Calculated properties

crystal  symmetry  functional  energy of formation [eV/atom]
trirutile F6Li2Ti  -  HSE  -3.40
Zr2NiAs  P21/m  r²SCAN  -0.93